Computed values

* Cd2ZnSe3 [Cmc21]: r²SCAN+rVV10 volume 26.3 Å³ per atom
* Zr2Nb2C3 [C2/m]: r²SCAN volume 13.8 Å³ per atom